Relaxed structures from a DFT study of interstitial O in a stack of amorphous Ta2O5 between TiN(001) electrodes with 5.2 more O per nm²

They can include metastable forms and reference structures, such as a clean host or a free molecule. Learned potentials proposed many of the starting structures, and made any amorphous part.

A periodic cell (N65O113Ta40Ti65), relaxed in r2SCAN:
283
Lattice="10.79 0 0 0 10.79 0 -1.1909 1.031 29.9205" pbc="T T T"
Ti 9.665 1.36 0.043
Ti 10.461 7.916 0.027
Ti 7.144 2.921 0.096
Ti 0.62 3.799 0.108
Ti 6.366 7.151 0.097
Ti 1.348 10.442 0.11
N 2.627 4.221 0.23
N 7.577 0.881 0.307
N 0.985 1.736 0.298
N 5.076 2.534 0.272
N 9.241 3.352 0.309
N 6.787 5.017 0.296
N 0.111 5.89 0.261
N 4.243 6.741 0.267
N 8.42 7.521 0.251
N 1.811 8.396 0.293
N 5.957 9.225 0.287
N 10.084 10.027 0.302
N 3.43 0.103 0.392
Ti 5.522 0.488 0.398
N 5.52 0.489 2.338
N 9.675 1.317 2.333
N 7.17 2.968 2.313
N 0.544 3.813 2.3
Ti 2.624 4.217 2.329
N 4.685 4.641 2.306
Ti 6.773 5.057 2.329
N 8.838 5.46 2.326
Ti 0.118 5.886 2.322
N 2.194 6.296 2.312
Ti 4.251 6.702 2.314
N 6.346 7.116 2.298
Ti 8.428 7.527 2.337
N 10.497 7.949 2.305
Ti 1.804 8.361 2.336
N 3.86 8.787 2.337
N 8.01 9.609 2.324
Ti 10.086 10.021 2.349
N 1.357 10.443 2.316
Ti 7.643 0.895 2.393
Ti 0.965 1.74 2.361
N 3.026 2.157 2.384
Ti 5.061 2.607 2.379
Ti 9.249 3.403 2.352
Ti 5.932 9.153 2.38
Ti 3.395 10.87 2.399
Ti 5.528 0.484 4.433
N 2.615 4.226 4.44
N 0.115 5.88 4.438
N 4.273 6.708 4.449
Ti 6.352 7.122 4.439
N 1.777 8.369 4.441
N 7.597 0.901 4.492
Ti 9.659 1.324 4.469
N 0.949 1.732 4.463
Ti 3.033 2.154 4.526
N 5.105 2.566 4.481
Ti 7.175 2.983 4.469
N 9.249 3.394 4.469
Ti 0.53 3.82 4.454
Ti 4.689 4.641 4.459
N 6.761 5.05 4.478
Ti 8.833 5.461 4.457
Ti 2.19 6.294 4.475
N 8.416 7.536 4.459
Ti 10.483 7.942 4.469
Ti 3.859 8.779 4.483
N 5.935 9.195 4.471
Ti 8.009 9.613 4.464
N 10.076 10.032 4.464
Ti 1.36 10.438 4.454
N 3.44 10.859 4.485
Ti 0.077 5.874 6.544
Ti 1.774 8.384 6.533
N 5.527 0.489 6.597
Ti 7.606 0.899 6.599
N 9.657 1.324 6.63
Ti 0.915 1.707 6.562
N 3.033 2.144 6.642
Ti 5.149 2.58 6.595
N 7.181 2.986 6.647
Ti 9.223 3.405 6.596
N 0.531 3.809 6.585
Ti 2.63 4.231 6.552
N 4.699 4.631 6.616
Ti 6.766 5.071 6.627
N 8.822 5.472 6.594
N 2.193 6.293 6.598
Ti 4.312 6.681 6.559
N 6.343 7.12 6.602
Ti 8.38 7.525 6.597
N 10.479 7.959 6.594
N 3.858 8.774 6.59
Ti 5.948 9.199 6.584
N 8.006 9.618 6.617
Ti 10.066 10.051 6.567
N 1.359 10.444 6.594
Ti 3.446 10.855 6.571
N 0.972 1.719 8.612
Ti 3.021 2.135 8.644
N 9.265 3.428 8.629
N 2.614 4.208 8.583
N 0.099 5.886 8.609
N 4.265 6.682 8.65
N 8.394 7.536 8.645
N 1.758 8.355 8.573
N 5.92 9.199 8.595
N 3.44 10.87 8.636
N 7.605 0.908 8.708
N 5.121 2.55 8.68
N 6.753 5.078 8.734
Ti 2.191 6.282 8.749
Ti -0.265 7.969 8.725
Ti 3.826 8.735 8.724
N 10.071 10.06 8.663
Ti 0.53 3.839 8.779
Ti 7.224 3.006 8.928
Ti 1.343 10.448 8.924
Ti 5.527 0.474 8.976
Ti 9.703 1.321 8.977
Ti 4.632 4.588 9.032
Ti 6.288 7.143 9.049
Ti 8.006 9.621 8.968
Ti 8.847 5.544 9.128
O 3.635 8.829 10.534
O 0.612 3.755 10.565
O 2.171 6.135 10.645
O -0.297 7.986 10.569
O 7.524 3.149 10.732
O 7.77 9.517 10.748
O 1.603 10.457 10.684
O 5.256 11.022 10.71
O 10.019 1.499 10.786
O 4.285 4.282 10.777
O 6.163 7.463 10.794
O 8.992 5.834 10.892
O 3.204 1.731 11.17
Ta 3.439 10.467 11.404
Ta 0.195 2.588 12.021
Ta 9.846 7.239 12.098
Ta 6.679 8.798 12.199
Ta 3.92 3.092 12.324
Ta 2.177 5.692 12.396
O 5.737 2.751 12.485
Ta 7.531 3.469 12.594
O 9.55 3.487 12.722
O 1.945 3.696 12.664
O 4.755 9.524 12.671
O 8.147 7.756 12.84
O 0.355 6.043 12.852
O 2.878 7.275 13.024
O -0.114 8.76 12.983
O 0.791 1.139 13.121
O 6.93 5.128 13.197
O 2.548 10.05 13.17
O 7.067 10.363 13.237
O 4.042 4.976 13.302
O 5.61 7.569 13.609
Ta 0.621 10.172 13.948
O 3.789 2.03 14.028
O 7.741 2.248 14.026
Ta 3.757 8.604 14.114
O 9.518 10.772 14.123
Ta 5.558 5.787 14.464
Ta 7.852 11.276 14.716
O 1.687 8.544 14.914
O 5.59 3.972 15.333
O 4.167 6.894 15.432
O 4.241 9.761 15.537
O 5.992 1.048 15.717
Ta 4.54 2.437 15.664
O 7.007 6.313 15.77
O 9.691 7.947 15.78
O 7.224 9.676 15.78
O 0.526 10.533 15.843
O 3.056 3.508 16.194
O 0.952 5.84 16.164
Ta 0.799 7.658 16.432
O 8.851 1.059 16.507
O 0.486 2.778 16.528
Ta 7.939 8.055 16.504
Ta 5.374 10.297 17.045
Ta 0.071 1.102 17.102
O 5.738 8.371 17.211
O 4.156 1.314 17.324
Ta 1.702 4.306 17.277
O 2.504 8.033 17.299
O 7.573 3.294 17.489
O 5.274 5.447 17.499
Ta 4.096 7.015 17.52
Ta 7.065 5.111 17.719
O 8.366 6.522 17.849
O 2.857 5.594 17.977
O 8.508 8.96 18.019
O 0.095 7.756 18.242
O 6.742 11.115 18.208
O 1.56 11.364 18.151
Ta 8.045 1.643 18.329
O 4.108 10.059 18.606
O 2.298 2.984 18.692
O 0.38 4.507 18.737
O 9.864 1.272 18.758
Ta 3.134 1.098 19.13
O 4.545 7.526 19.257
Ta 9.338 7.722 19.37
O 6.965 5.11 19.535
O 4.333 2.398 20.034
O 7.924 2.353 20.11
Ta 1.132 3.644 20.24
O 7.399 7.938 20.189
O 4.971 1.104 20.286
Ta 3.712 8.852 20.342
O 9.179 6.226 20.45
O 2.636 10.477 20.627
O 1.728 1.814 20.716
O 9.699 8.995 20.793
O 2.357 4.819 20.925
O 2.726 7.537 21.144
O -0.516 3.444 21.194
Ta 7.197 6.262 21.184
O 7.114 10.558 21.233
O 5.309 6.023 21.409
O 4.857 9.282 21.709
Ta 8.492 3.048 21.814
Ta 8.157 9.159 21.88
Ta 3.521 5.896 22.142
Ta 5.713 0.774 22.183
O 7.869 4.729 22.223
Ta 2.031 11.558 22.394
O 6.74 2.224 22.499
O 7.513 7.534 22.659
O 3.984 1.441 22.814
O 0.396 11.043 23.044
O 3.971 4.337 23.123
O 1.777 5.926 23.203
O 9.204 2.155 23.324
O 1.808 2.433 23.318
O 4.127 7.266 23.418
O 2.807 9.989 23.429
O 8.815 10.064 23.369
O 5.797 10.382 23.713
Ta 4.358 9.091 23.818
Ta 3.339 2.964 24.348
Ta 9.716 11.473 24.407
Ta 1.357 5.895 24.958
O 0.46 7.624 25.007
O 5.16 3.055 25.266
O 2.432 4.237 25.332
O -0.268 5.036 25.451
O 0.317 1.354 25.562
O 3.033 1.451 25.653
O 4.486 8.74 25.662
O 8.365 1.219 25.764
O 7.861 4.268 25.872
O 9.591 9.992 25.885
O 5.481 5.928 25.982
O 2.624 6.812 26.052
O 1.352 9.824 26.317
Ta 6.08 4.182 26.365
O 9.231 7.207 26.43
Ta -0.052 8.565 26.543
Ta 9.156 5.421 26.745
Ta 4.303 7.158 26.776
Ta 1.705 11.663 26.819
Ta 8.81 11.193 27.421
O 1.912 2.512 28.036
O 5.847 3.735 28.132
O 7.638 5.998 28.068
O 0.806 7.625 28.059
O 7.091 10.707 28.111
O -0.052 11.461 28.136
O 8.563 2.193 28.2
O -0.625 4.829 28.19
O 3.689 5.845 28.157
O 5.058 8.133 28.205
O 9.379 9.249 28.163
O 2.743 10.545 28.196
Ti 1.864 3.061 29.712
Ti 7.621 6.391 29.782
Ti 1.017 7.407 29.824
Ti 2.697 9.928 29.837
Ti 3.481 5.654 29.9
Ti 6.793 10.661 29.91

A periodic cell (N65O113Ta40Ti65), relaxed in r2SCAN:
283
Lattice="10.79 0 0 0 10.79 0 -1.1909 1.031 29.9205" pbc="T T T"
Ti 9.641 1.357 0.015
Ti 7.119 2.919 0.074
Ti 0.592 3.798 0.078
Ti 6.341 7.149 0.066
Ti 1.317 10.438 0.084
N 2.6 4.222 0.204
N 0.085 5.887 0.241
N 4.219 6.737 0.242
N 8.394 7.523 0.232
N 7.552 0.878 0.287
N 0.956 1.734 0.278
N 5.053 2.53 0.251
N 9.217 3.352 0.289
N 6.762 5.018 0.274
N 1.78 8.393 0.272
N 5.933 9.225 0.266
N 10.057 10.024 0.288
N 3.406 0.101 0.373
Ti 5.497 0.486 0.376
N 5.496 0.49 2.315
N 9.649 1.318 2.31
Ti 0.936 1.742 2.34
N 7.146 2.97 2.292
Ti 9.223 3.404 2.33
N 0.52 3.814 2.279
Ti 2.6 4.221 2.303
N 4.661 4.643 2.284
Ti 6.746 5.06 2.304
N 8.813 5.462 2.31
Ti 0.096 5.887 2.302
N 2.169 6.297 2.288
Ti 4.226 6.701 2.289
N 6.322 7.118 2.279
Ti 8.406 7.529 2.316
N 10.471 7.949 2.29
Ti 1.776 8.359 2.316
N 3.836 8.787 2.317
N 7.985 9.609 2.307
Ti 10.062 10.021 2.331
N 1.332 10.443 2.297
Ti 7.621 0.896 2.372
N 3.002 2.158 2.36
Ti 5.039 2.612 2.355
Ti 5.908 9.151 2.36
Ti 3.367 10.87 2.378
Ti 5.505 0.487 4.414
Ti 9.634 1.325 4.443
N 0.924 1.735 4.441
Ti 7.149 2.991 4.44
N 9.226 3.397 4.45
Ti 0.505 3.825 4.432
N 2.591 4.232 4.417
Ti 4.668 4.648 4.431
Ti 8.81 5.467 4.439
N 0.092 5.884 4.424
Ti 2.167 6.298 4.447
N 4.249 6.713 4.433
Ti 6.332 7.124 4.422
N 8.392 7.54 4.444
Ti 10.456 7.944 4.449
N 1.755 8.371 4.426
Ti 7.982 9.614 4.442
N 10.051 10.035 4.449
Ti 1.338 10.439 4.435
N 7.572 0.906 4.475
Ti 3.008 2.16 4.496
N 5.082 2.572 4.457
N 6.738 5.054 4.459
Ti 3.839 8.784 4.453
N 5.912 9.198 4.454
N 3.416 10.861 4.462
Ti 0.874 1.714 6.533
Ti 2.613 4.26 6.528
Ti 0.062 5.878 6.535
Ti 1.755 8.382 6.521
Ti 3.424 10.847 6.543
N 5.502 0.497 6.566
Ti 7.589 0.904 6.595
N 9.633 1.328 6.599
N 3.007 2.153 6.606
Ti 5.138 2.596 6.571
N 7.159 2.993 6.621
Ti 9.196 3.405 6.583
N 0.509 3.815 6.558
N 4.676 4.641 6.56
Ti 6.733 5.074 6.633
N 8.801 5.478 6.569
N 2.17 6.301 6.577
Ti 4.285 6.689 6.556
N 6.322 7.126 6.583
Ti 8.362 7.533 6.59
N 10.457 7.964 6.581
N 3.836 8.782 6.571
Ti 5.924 9.208 6.577
N 7.981 9.623 6.59
Ti 10.043 10.055 6.559
N 1.336 10.449 6.567
N 0.955 1.724 8.587
Ti 2.99 2.149 8.572
N 9.247 3.426 8.611
N 2.592 4.213 8.558
N 0.086 5.892 8.594
N 4.238 6.699 8.634
N 8.38 7.547 8.632
N 1.74 8.36 8.561
N 5.895 9.209 8.58
N 3.412 10.896 8.591
N 7.581 0.92 8.692
N 5.084 2.558 8.658
N 6.74 5.082 8.715
Ti -0.29 7.987 8.747
N 10.053 10.064 8.652
Ti 0.518 3.836 8.796
Ti 2.169 6.293 8.791
Ti 3.811 8.746 8.772
Ti 1.34 10.457 8.933
Ti 5.48 0.501 8.985
Ti 9.695 1.327 9.022
Ti 7.22 3.022 8.954
Ti 6.27 7.141 9.039
Ti 7.968 9.629 8.997
Ti 8.839 5.548 9.134
Ti 4.585 4.556 9.151
O 0.597 3.716 10.55
O 3.627 8.877 10.527
O 2.175 6.134 10.63
O -0.298 7.989 10.57
O 7.518 3.192 10.711
O 7.714 9.526 10.733
O 1.601 10.459 10.678
O 5.193 11.078 10.694
O 10.016 1.491 10.772
O 4.236 4.253 10.792
O 6.163 7.449 10.763
O 9.008 5.828 10.863
O 3.153 1.684 11.474
Ta 3.405 10.521 11.508
Ta 0.194 2.6 12.091
Ta 9.886 7.224 12.129
Ta 6.648 8.749 12.251
O 5.715 2.769 12.432
Ta 2.209 5.674 12.416
Ta 7.458 3.497 12.61
Ta 3.884 3.038 12.695
O 9.519 3.488 12.706
O 1.822 3.655 12.726
O 4.736 9.563 12.679
O 0.345 5.981 12.848
O 8.171 7.745 12.797
O 2.788 7.296 13.037
O -0.047 8.678 13.03
O 6.917 5.173 13.144
O 0.695 1.097 13.155
O 2.521 10.063 13.231
O 7.074 10.302 13.243
O 3.875 4.928 13.298
O 5.556 7.566 13.536
O 7.747 2.202 13.976
Ta 0.621 10.134 14.021
Ta 3.781 8.587 14.147
O 9.511 10.636 14.145
O 3.96 2.1 14.288
Ta 5.787 5.897 14.711
Ta 7.876 11.259 14.713
O 1.736 8.546 15.034
O 5.769 3.99 15.066
O 7.353 6.668 15.338
O 4.191 6.955 15.403
O 4.312 9.709 15.553
O 6.029 0.944 15.668
O 7.335 9.682 15.837
O 9.895 7.962 15.882
O 0.538 10.601 15.868
Ta 4.936 2.542 16.012
O 3.339 3.525 16.318
O 1.192 5.772 16.282
O 8.885 1.19 16.434
Ta 8.118 8.086 16.523
Ta 0.958 7.586 16.559
O 0.73 2.765 16.656
O 5.676 5.664 16.904
Ta 5.467 10.279 17.085
Ta 0.099 1.125 17.167
O 5.842 8.376 17.241
O 4.213 1.222 17.413
Ta 1.949 4.251 17.368
O 2.646 7.973 17.427
O 6.296 3.034 17.479
Ta 4.286 6.987 17.52
O 8.647 3.697 17.744
O 8.222 6.528 17.831
Ta 7.175 4.859 17.902
O 3.242 5.478 18.047
O 8.638 8.972 18.1
O 6.808 11.184 18.142
Ta 8.036 1.87 18.212
O 1.537 11.251 18.234
O 0.159 7.621 18.343
O 9.813 1.297 18.737
O 4.171 9.985 18.674
O 2.554 2.892 18.808
O 0.654 4.503 18.823
Ta 3.155 0.969 19.157
O 4.703 7.431 19.279
Ta 9.344 7.675 19.388
O 6.765 5.019 19.638
O 7.906 2.385 20.069
O 7.384 7.912 20.225
Ta 1.23 3.544 20.323
Ta 3.729 8.725 20.311
O 4.668 1.268 20.381
O 9.087 6.119 20.396
O 1.849 1.712 20.75
O 2.611 10.312 20.675
O 9.664 8.909 20.847
O 2.435 4.673 21.055
O 2.753 7.366 21.089
O -0.472 3.383 21.185
Ta 7.202 6.245 21.244
O 7.07 10.59 21.16
O 5.326 5.97 21.494
O 4.873 9.096 21.675
Ta 8.499 3.04 21.763
Ta 8.065 9.161 21.84
Ta 5.653 0.871 21.989
Ta 3.558 5.873 22.208
O 7.926 4.721 22.256
O 6.684 2.298 22.383
Ta 2.082 11.469 22.435
O 7.462 7.537 22.692
O 3.966 1.404 22.934
O 0.426 10.984 23.093
O 4.002 4.299 23.203
O 1.768 5.891 23.23
O 9.159 2.082 23.261
O 1.79 2.391 23.313
O 8.785 10.046 23.326
O 2.852 9.913 23.447
O 4.127 7.226 23.474
O 5.81 10.391 23.538
Ta 4.452 9.081 23.766
Ta 3.319 2.915 24.344
Ta 9.695 11.428 24.353
Ta 1.375 5.849 24.979
O 0.452 7.588 25.009
O 5.142 2.979 25.298
O 2.412 4.206 25.365
O -0.282 5.018 25.444
O 0.269 1.344 25.561
O 4.645 8.727 25.625
O 8.337 1.197 25.731
O 3.005 1.418 25.676
O 7.843 4.241 25.855
O 9.558 9.965 25.855
O 5.464 5.88 25.95
O 2.64 6.85 26.032
Ta 6.059 4.139 26.347
O 1.317 9.809 26.307
O 9.188 7.192 26.398
Ta -0.081 8.54 26.508
Ta 9.134 5.406 26.707
Ta 4.33 7.172 26.708
Ta 1.65 11.652 26.798
Ta 8.777 11.186 27.375
O 1.867 2.51 28.027
O 0.77 7.601 28.039
O 5.834 3.726 28.128
O 3.687 5.839 28.125
O 7.613 6.001 28.051
O 9.339 9.238 28.143
O 7.061 10.707 28.088
O -0.096 11.45 28.127
O 8.533 2.184 28.177
O -0.66 4.822 28.172
O 5.032 8.124 28.187
O 2.703 10.524 28.185
Ti 1.836 3.06 29.692
Ti 3.462 5.66 29.846
Ti 7.598 6.391 29.754
Ti 0.988 7.399 29.797
Ti 2.669 9.923 29.817
Ti 9.245 8.95 29.918
Ti 6.769 10.661 29.882

A periodic cell (N65O113Ta40Ti65), relaxed in r2SCAN:
283
Lattice="10.79 0 0 0 10.79 0 -1.1909 1.031 29.9205" pbc="T T T"
Ti 6.311 7.179 0.041
Ti 7.092 2.951 0.079
Ti 0.558 3.824 0.058
Ti 1.283 10.466 0.077
N 0.92 1.758 0.248
N 5.019 2.559 0.225
N 2.57 4.251 0.172
N 6.733 5.049 0.244
N 0.052 5.914 0.207
N 4.186 6.763 0.209
N 8.363 7.551 0.201
N 1.746 8.417 0.238
N 5.901 9.254 0.237
N 3.374 0.129 0.346
N 7.521 0.903 0.263
N 9.187 3.379 0.26
N 10.022 10.051 0.258
Ti 5.463 0.515 0.353
N 6.29 7.147 2.248
N 5.463 0.519 2.292
Ti 7.59 0.922 2.347
N 9.615 1.347 2.283
Ti 0.9 1.771 2.314
N 2.968 2.187 2.335
Ti 5.002 2.643 2.33
N 7.113 2.999 2.269
Ti 9.193 3.432 2.307
N 0.486 3.842 2.251
Ti 2.566 4.252 2.275
N 4.629 4.672 2.252
Ti 6.714 5.092 2.275
N 8.78 5.491 2.287
Ti 0.06 5.915 2.274
N 2.135 6.325 2.253
Ti 4.193 6.728 2.259
Ti 8.374 7.557 2.288
N 10.437 7.978 2.258
Ti 1.742 8.384 2.288
N 3.802 8.816 2.284
Ti 5.876 9.18 2.333
N 7.951 9.638 2.279
Ti 10.025 10.051 2.305
N 1.298 10.472 2.265
Ti 3.335 0.111 2.35
Ti 5.472 0.519 4.391
Ti 9.597 1.355 4.422
N 0.888 1.766 4.416
N 5.047 2.604 4.438
Ti 7.114 3.022 4.419
N 9.19 3.427 4.43
Ti 0.469 3.857 4.405
N 2.556 4.264 4.39
Ti 4.632 4.682 4.402
N 6.702 5.085 4.435
Ti 8.773 5.496 4.417
N 0.056 5.915 4.398
Ti 2.131 6.331 4.411
N 4.214 6.744 4.404
Ti 6.3 7.153 4.394
N 8.357 7.57 4.42
Ti 10.418 7.973 4.42
N 1.719 8.403 4.396
Ti 3.807 8.814 4.424
N 5.878 9.228 4.43
Ti 7.945 9.645 4.416
N 10.014 10.065 4.426
Ti 1.303 10.47 4.401
N 3.382 10.892 4.434
N 7.536 0.936 4.456
Ti 2.973 2.19 4.473
N 5.466 0.532 6.546
Ti 0.837 1.742 6.51
Ti 5.098 2.639 6.549
N 0.473 3.847 6.537
Ti 2.574 4.3 6.498
N 4.638 4.674 6.526
N 8.763 5.509 6.545
Ti 0.027 5.91 6.511
N 2.131 6.337 6.533
Ti 4.248 6.718 6.535
Ti 1.715 8.419 6.492
N 3.802 8.813 6.54
Ti 10.003 10.087 6.537
N 1.3 10.483 6.534
Ti 3.394 10.878 6.514
Ti 7.545 0.933 6.59
N 9.595 1.359 6.582
N 2.973 2.187 6.574
N 7.119 3.026 6.609
Ti 9.158 3.436 6.569
Ti 6.69 5.106 6.621
N 6.286 7.156 6.555
Ti 8.326 7.568 6.571
N 10.418 7.998 6.556
Ti 5.894 9.237 6.556
N 7.944 9.655 6.564
Ti 2.962 2.177 8.524
N 2.552 4.257 8.535
N 1.699 8.413 8.523
N 0.925 1.754 8.562
N 9.217 3.458 8.598
N 0.048 5.922 8.559
N 4.202 6.722 8.606
N 8.345 7.582 8.616
N 5.863 9.233 8.568
N 10.017 10.093 8.638
N 3.382 10.93 8.559
N 7.534 0.948 8.679
N 5.019 2.623 8.695
N 6.697 5.11 8.699
Ti -0.343 8.04 8.736
Ti 3.79 8.779 8.742
Ti 0.496 3.861 8.791
Ti 2.102 6.365 8.788
Ti 7.155 3.074 8.941
Ti 1.323 10.485 8.942
Ti 5.436 0.53 8.994
Ti 9.658 1.355 8.99
Ti 6.243 7.151 9.038
Ti 7.914 9.65 9.02
Ti 8.828 5.563 9.102
Ti 4.46 4.628 9.215
O 0.642 3.715 10.548
O 3.615 8.866 10.491
O 2.088 6.327 10.562
O -0.321 8.017 10.558
O 9.997 1.512 10.735
O 7.473 3.219 10.699
O 1.62 10.469 10.677
O 5.164 11.071 10.692
O 9.035 5.782 10.82
O 6.154 7.393 10.763
O 7.664 9.523 10.752
O 3.921 4.565 10.874
Ta 3.419 10.459 11.562
O 3.193 1.592 11.656
Ta 0.19 2.585 12.075
Ta 10.006 7.131 12.104
Ta 2.387 5.539 12.275
Ta 6.715 8.645 12.307
O 5.643 2.881 12.42
Ta 7.436 3.469 12.604
O 9.508 3.451 12.702
O 0.491 5.848 12.681
O 8.261 7.645 12.745
O 4.738 9.425 12.675
O 1.835 3.569 12.756
Ta 3.845 2.913 12.953
O 0.657 1.023 13.084
O 2.879 7.147 13.059
O 0.075 8.492 13.099
O 7.007 5.134 13.296
O 2.533 9.949 13.267
O 3.867 4.807 13.425
O 7.067 10.14 13.354
O 5.617 7.478 13.616
O 7.693 2.062 13.833
Ta 0.61 10.091 13.992
O 9.513 10.447 14.074
Ta 3.799 8.473 14.17
O 4.029 1.978 14.479
Ta 7.938 11.225 14.76
Ta 5.955 5.891 14.858
O 5.789 4.007 15.216
O 1.782 8.451 15.182
O 7.516 6.776 15.42
O 4.279 6.884 15.504
O 4.401 9.639 15.553
O 6.152 1.028 15.826
O 0.703 10.699 15.778
O 7.398 9.723 15.974
O 9.142 1.165 16.112
O 9.897 8.071 16.201
Ta 5.014 2.599 16.273
O 3.31 3.481 16.36
O 1.185 5.848 16.519
O 0.671 2.859 16.746
Ta 8.079 8.083 16.728
Ta 1.01 7.666 16.775
Ta 0.01 1.157 17.03
O 5.943 5.763 17.044
Ta 5.501 10.287 17.066
O 5.923 8.396 17.301
O 8.592 4.036 17.378
Ta 1.953 4.224 17.425
O 4.226 1.143 17.455
Ta 4.387 6.892 17.571
O 2.713 7.932 17.65
O 5.963 3.278 17.802
O 3.375 5.401 18.079
O 1.574 11.196 18.146
Ta 7.235 4.686 18.206
O 8.237 6.721 18.237
O 8.525 9.208 18.321
O 6.825 11.081 18.305
O 0.136 7.828 18.608
O 9.88 0.812 18.654
O 4.229 9.943 18.719
O 2.513 2.822 18.835
O 0.758 4.562 18.966
Ta 3.065 0.844 19.124
O 4.881 7.341 19.321
Ta 8.286 10.959 19.446
Ta 9.3 7.797 19.588
O 7.561 4.644 20.142
O 8.335 1.908 20.309
Ta 3.816 8.61 20.266
O 4.606 1.464 20.375
Ta 1.326 3.506 20.389
O 7.325 7.882 20.551
O 9.117 9.536 20.703
O 2.729 10.247 20.718
O 1.758 1.587 20.753
O 9.333 6.536 20.944
O 6.869 10.692 20.96
O 2.658 4.524 21.077
O 2.851 7.241 21.054
O -0.382 3.533 21.263
O 5.474 5.797 21.511
Ta 7.359 6.159 21.577
O 5.006 8.883 21.623
Ta 8.575 3.17 21.72
Ta 5.582 1.118 21.893
Ta 7.527 9.213 22.119
O 6.635 2.541 22.215
Ta 3.679 5.774 22.196
Ta 2.113 11.398 22.448
O 8.119 4.796 22.673
O 4.057 1.317 23.048
O 7.203 7.536 23.011
O 0.468 10.925 23.098
O 9.134 2.06 23.159
O 1.848 5.843 23.193
O 1.882 2.356 23.267
O 4.081 4.262 23.288
O 8.746 10.016 23.285
O 6.071 10.225 23.269
O 2.964 9.824 23.403
O 4.187 7.171 23.46
Ta 4.565 8.987 23.693
Ta 9.659 11.428 24.305
Ta 3.315 2.915 24.426
Ta 1.395 5.888 24.928
O 0.455 7.598 24.96
O 5.136 2.931 25.354
O 2.4 4.216 25.39
O -0.254 5.038 25.414
O 0.23 1.345 25.503
O 4.783 8.706 25.547
O 8.312 1.195 25.665
O 2.969 1.407 25.692
O 9.525 9.965 25.807
O 7.863 4.208 25.859
O 5.472 5.856 25.94
O 2.678 6.902 25.953
O 9.169 7.196 26.333
O 1.275 9.816 26.273
Ta 6.077 4.125 26.351
Ta -0.12 8.538 26.468
Ta 9.146 5.404 26.661
Ta 4.355 7.178 26.679
Ta 1.586 11.647 26.793
Ta 8.748 11.191 27.337
O 1.821 2.526 28
O 7.61 6.022 28.009
O 0.736 7.611 27.995
O 8.493 2.192 28.133
O 5.821 3.755 28.126
O -0.676 4.837 28.144
O 3.672 5.876 28.086
O 9.312 9.259 28.103
O 7.036 10.724 28.052
O -0.137 11.473 28.089
O 5.003 8.165 28.151
O 2.649 10.538 28.162
Ti 1.801 3.085 29.661
Ti 7.574 6.415 29.708
Ti 3.431 5.688 29.814
Ti 0.954 7.422 29.764
Ti 2.631 9.943 29.801
Ti 8.418 2.41 29.895
Ti 9.214 8.976 29.89
Ti 6.738 10.688 29.855
